Calculated properties

Within LDA, Y2S2Se (010) (No. 71) (film 10.7 angstroms in thickness) is found to have an E_surf of 0.59 J/m2.

Within PET-OMat-S (machine-learned potential), the (010) surface of FePd3Cu (Cmcm) (8.9 Å film) is found to have an E_surf of 1.45 J/m2.

Cu5Ag4 (001) (No. 2) (film 17.5 angstroms in thickness) was studied in PBEsol, where its E_surf equals 1.30 J/m2.

Within HSE06, Cu3Ni4Co (11-20) (No. 156) (film 4.9 angstroms in thickness) (remark: doubtful: it includes the strain energy of another functional's geometry) is found to have an E_surf of 1.67 J/m2.

Within HSE06, ordered Ta0.75Nb0.25P (100) (No. 44) (film 6.6 angstroms in thickness) (remark: doubtful: it includes the strain energy of another functional's geometry) is found to have an E_surf of 2.71 J/m2.

Sc2Ge2Te5 (010) (No. 8) (film 5.8 angstroms in thickness) was studied in PBEsol, where its E_surf equals 0.24 J/m2.

Within PET-OMat-S (machine-learned potential), PdRuLa2 (110) (No. 225) (film 5.0 angstroms in thickness) is found to have an E_surf of 0.56 J/m2.

Within N12, CoIrTa (10-10) (No. 194) (film 11.0 angstroms in thickness) is found to have an E_surf of 2.80 J/m2.

Pd5Te (010) (No. 65) (film 11.5 angstroms in thickness) was studied in MACE-MPA-0 (machine-learned potential), where its E_surf equals 1.57 J/m2.

Within BEEF-vdW, the (11-20) surface of Ti2Mo3 (R-3m) (11.0 Å film) (remark: doubtful: it includes the strain energy of another functional's geometry) is found to have an E_surf of 2.44 J/m2.

Ga4Rh5Fe (101) (No. 123) (film 11.7 angstroms in thickness) was studied in r²SCAN, where its E_surf equals 2.17 J/m2.

Within SevenNet-0 (machine-learned potential), BiCoRbCl6 (11-20) (No. 149) (film 6.7 angstroms in thickness) is found to have an E_surf of 0.05 J/m2.

ZnLiRbO2 (100) (No. 119) (film 5.2 angstroms in thickness) was studied in HISS (remark: doubtful: it includes the strain energy of another functional's geometry), where its E_surf equals 0.87 J/m2.

The (001) surface of ZnAs2 (P21/c) (7.8 Å film) was studied in r2SCAN+rVV10+SOC (remark: doubtful: it includes the strain energy of another functional's geometry), where its E_surf equals 0.72 J/m2.

NiPt3W (001) (No. 15) (film 8.8 angstroms in thickness) was studied in EAM (force field), where its E_surf equals 2.00 J/m2.

The (11-20) surface of NaLuSe2 (R-3m) (10.0 Å film) was studied in r2SCAN+SOC, where its E_surf equals 0.83 J/m2.